Relaxed structures from a DFT study of P (Cmce); black-phosphorus-type structure, axes a < c < b, in shear on (010) along [101]

They can include metastable forms, forms that only their symmetry keeps from distorting, and reference structures, such as a clean host or a free molecule. Many lattices were held, and may come from another functional.

The crystal (P), relaxed in r2SCAN+rVV10 with its shear strain held at 1.4% and its other strains free:
{"group": "P-1", "cell": {"a": 3.3, "b": 4.464, "c": 5.586, "alpha": 89.14, "beta": 72.95, "gamma": 90.0}, "sites": [["P", "2i", 0.0984, 0.9185, 0.8019], ["P", "2i", 0.4016, 0.4113, 0.1983]]}

The crystal (P), relaxed in r2SCAN+rVV10 with its shear strain held at 3.5% and its other strains free:
{"group": "P-1", "cell": {"a": 3.299, "b": 4.468, "c": 5.585, "alpha": 87.84, "beta": 73.14, "gamma": 89.99}, "sites": [["P", "2i", 0.0973, 0.9237, 0.8021], ["P", "2i", 0.4025, 0.4059, 0.1983]]}

The crystal (P), relaxed in r2SCAN+rVV10 with its shear strain held at 7% and its other strains free:
{"group": "P-1", "cell": {"a": 3.297, "b": 4.48, "c": 5.59, "alpha": 85.84, "beta": 73.71, "gamma": 89.97}, "sites": [["P", "2i", 0.0939, 0.9313, 0.8027], ["P", "2i", 0.4056, 0.3975, 0.1979]]}

The crystal (P), relaxed in r2SCAN+rVV10 with its shear strain held at 10.5% and its other strains free:
{"group": "P-1", "cell": {"a": 3.294, "b": 4.491, "c": 5.596, "alpha": 84.21, "beta": 74.81, "gamma": 89.92}, "sites": [["P", "2i", 0.0873, 0.9373, 0.8037], ["P", "2i", 0.4117, 0.3909, 0.197]]}

The crystal (P), relaxed in r2SCAN+rVV10 with its shear strain held at 17.5% and its other strains free:
{"group": "P-1", "cell": {"a": 3.29, "b": 4.506, "c": 5.617, "alpha": 81.77, "beta": 78.13, "gamma": 89.79}, "sites": [["P", "2i", 0.0674, 0.9464, 0.8063], ["P", "2i", 0.4308, 0.3809, 0.1944]]}

The crystal (P), relaxed in r2SCAN+rVV10 with its shear strain held at 12.25% and its other strains free:
{"group": "P-1", "cell": {"a": 3.293, "b": 4.496, "c": 5.6, "alpha": 83.49, "beta": 75.49, "gamma": 89.89}, "sites": [["P", "2i", 0.0832, 0.9399, 0.8043], ["P", "2i", 0.4156, 0.388, 0.1965]]}

The crystal (P), relaxed in r2SCAN+rVV10 with its shear strain held at 15.75% and its other strains free:
{"group": "P-1", "cell": {"a": 3.291, "b": 4.503, "c": 5.612, "alpha": 82.28, "beta": 77.18, "gamma": 89.81}, "sites": [["P", "2i", 0.073, 0.9444, 0.8057], ["P", "2i", 0.4253, 0.3831, 0.1951]]}

The crystal (P), relaxed in r2SCAN+rVV10 with its shear strain held at 14% and its other strains free:
{"group": "P-1", "cell": {"a": 3.292, "b": 4.5, "c": 5.605, "alpha": 82.85, "beta": 76.28, "gamma": 89.85}, "sites": [["P", "2i", 0.0785, 0.9423, 0.805], ["P", "2i", 0.4202, 0.3854, 0.1958]]}

The crystal (P), relaxed in rev-vdW-DF2 with its shear strain held at 1.4% and its other strains free:
{"group": "P-1", "cell": {"a": 3.33, "b": 4.356, "c": 5.507, "alpha": 89.21, "beta": 72.64, "gamma": 90.0}, "sites": [["P", "2i", 0.1016, 0.9252, 0.7942], ["P", "2i", 0.3984, 0.4185, 0.206]]}

The crystal (P), relaxed in rev-vdW-DF2 with its shear strain held at 3.5% and its other strains free:
{"group": "P-1", "cell": {"a": 3.33, "b": 4.36, "c": 5.505, "alpha": 87.98, "beta": 72.94, "gamma": 89.98}, "sites": [["P", "2i", 0.0997, 0.9302, 0.7944], ["P", "2i", 0.4, 0.4132, 0.2059]]}

The crystal (P), relaxed in rev-vdW-DF2 with its shear strain held at 7% and its other strains free:
{"group": "P-1", "cell": {"a": 3.327, "b": 4.375, "c": 5.507, "alpha": 86.1, "beta": 73.69, "gamma": 89.94}, "sites": [["P", "2i", 0.0951, 0.9375, 0.7953], ["P", "2i", 0.4042, 0.405, 0.2052]]}

The crystal (P), relaxed in rev-vdW-DF2 with its shear strain held at 10.5% and its other strains free:
{"group": "P-1", "cell": {"a": 3.323, "b": 4.392, "c": 5.511, "alpha": 84.52, "beta": 74.87, "gamma": 89.87}, "sites": [["P", "2i", 0.0877, 0.9432, 0.7964], ["P", "2i", 0.4109, 0.3982, 0.2043]]}

The crystal (P), relaxed in rev-vdW-DF2 with its shear strain held at 14% and its other strains free:
{"group": "P-1", "cell": {"a": 3.32, "b": 4.4, "c": 5.518, "alpha": 83.27, "beta": 76.49, "gamma": 89.78}, "sites": [["P", "2i", 0.0775, 0.948, 0.7977], ["P", "2i", 0.4204, 0.393, 0.203]]}

The crystal (P), relaxed in rev-vdW-DF2 with its shear strain held at 17.5% and its other strains free:
{"group": "P-1", "cell": {"a": 3.318, "b": 4.402, "c": 5.524, "alpha": 82.33, "beta": 78.5, "gamma": 89.71}, "sites": [["P", "2i", 0.0651, 0.9519, 0.799], ["P", "2i", 0.4323, 0.3891, 0.2016]]}

The crystal (P), relaxed in rev-vdW-DF2 with its shear strain held at 12.25% and its other strains free:
{"group": "P-1", "cell": {"a": 3.322, "b": 4.395, "c": 5.514, "alpha": 83.86, "beta": 75.63, "gamma": 89.82}, "sites": [["P", "2i", 0.0828, 0.9458, 0.797], ["P", "2i", 0.4154, 0.3955, 0.2037]]}

The crystal (P), relaxed in rev-vdW-DF2 with its shear strain held at 15.75% and its other strains free:
{"group": "P-1", "cell": {"a": 3.319, "b": 4.401, "c": 5.521, "alpha": 82.77, "beta": 77.46, "gamma": 89.73}, "sites": [["P", "2i", 0.0714, 0.95, 0.7983], ["P", "2i", 0.4261, 0.391, 0.2023]]}

The crystal (P), relaxed in rev-vdW-DF2 with its shear strain held at 14.87% and its other strains free:
{"group": "P-1", "cell": {"a": 3.319, "b": 4.4, "c": 5.519, "alpha": 83.02, "beta": 76.97, "gamma": 89.74}, "sites": [["P", "2i", 0.0745, 0.949, 0.798], ["P", "2i", 0.4232, 0.392, 0.2026]]}

The crystal (P), relaxed in rev-vdW-DF2 with its shear strain held at 13.19% and its other strains free:
{"group": "P-1", "cell": {"a": 3.321, "b": 4.397, "c": 5.516, "alpha": 83.54, "beta": 76.09, "gamma": 89.79}, "sites": [["P", "2i", 0.08, 0.947, 0.7974], ["P", "2i", 0.418, 0.3942, 0.2033]]}

The crystal (P), relaxed in optB88-vdW with its shear strain held at 1.4% and its other strains free:
{"group": "P-1", "cell": {"a": 3.338, "b": 4.471, "c": 5.61, "alpha": 89.19, "beta": 72.9, "gamma": 90.0}, "sites": [["P", "2i", 0.0994, 0.9212, 0.7989], ["P", "2i", 0.4005, 0.4144, 0.2012]]}

The crystal (P), relaxed in optB88-vdW with its shear strain held at 3.5% and its other strains free:
{"group": "P-1", "cell": {"a": 3.337, "b": 4.473, "c": 5.608, "alpha": 87.91, "beta": 73.11, "gamma": 89.99}, "sites": [["P", "2i", 0.0981, 0.9265, 0.7991], ["P", "2i", 0.4017, 0.409, 0.2013]]}

The crystal (P), relaxed in optB88-vdW with its shear strain held at 7% and its other strains free:
{"group": "P-1", "cell": {"a": 3.336, "b": 4.482, "c": 5.607, "alpha": 85.98, "beta": 73.78, "gamma": 89.95}, "sites": [["P", "2i", 0.0941, 0.934, 0.7996], ["P", "2i", 0.4053, 0.401, 0.201]]}

The crystal (P), relaxed in optB88-vdW with its shear strain held at 10.5% and its other strains free:
{"group": "P-1", "cell": {"a": 3.333, "b": 4.494, "c": 5.611, "alpha": 84.4, "beta": 74.97, "gamma": 89.89}, "sites": [["P", "2i", 0.0867, 0.9398, 0.8007], ["P", "2i", 0.4121, 0.3944, 0.2001]]}

The crystal (P), relaxed in optB88-vdW with its shear strain held at 17.5% and its other strains free:
{"group": "P-1", "cell": {"a": 3.329, "b": 4.501, "c": 5.621, "alpha": 82.19, "beta": 78.59, "gamma": 89.75}, "sites": [["P", "2i", 0.0645, 0.9485, 0.803], ["P", "2i", 0.4332, 0.3855, 0.1977]]}

The crystal (P), relaxed in optB88-vdW with its shear strain held at 12.25% and its other strains free:
{"group": "P-1", "cell": {"a": 3.332, "b": 4.497, "c": 5.614, "alpha": 83.75, "beta": 75.73, "gamma": 89.86}, "sites": [["P", "2i", 0.082, 0.9424, 0.8013], ["P", "2i", 0.4165, 0.3917, 0.1995]]}

The crystal (P), relaxed in optB88-vdW with its shear strain held at 15.75% and its other strains free:
{"group": "P-1", "cell": {"a": 3.329, "b": 4.501, "c": 5.62, "alpha": 82.66, "beta": 77.58, "gamma": 89.77}, "sites": [["P", "2i", 0.0706, 0.9465, 0.8025], ["P", "2i", 0.4273, 0.3874, 0.1982]]}

The crystal (P), relaxed in optB88-vdW with its shear strain held at 14.87% and its other strains free:
{"group": "P-1", "cell": {"a": 3.33, "b": 4.5, "c": 5.618, "alpha": 82.9, "beta": 77.08, "gamma": 89.79}, "sites": [["P", "2i", 0.0737, 0.9456, 0.8022], ["P", "2i", 0.4244, 0.3884, 0.1986]]}

The crystal (P), relaxed in optB88-vdW with its shear strain held at 14% and its other strains free:
{"group": "P-1", "cell": {"a": 3.33, "b": 4.5, "c": 5.615, "alpha": 83.16, "beta": 76.6, "gamma": 89.81}, "sites": [["P", "2i", 0.0766, 0.9446, 0.8018], ["P", "2i", 0.4215, 0.3894, 0.199]]}
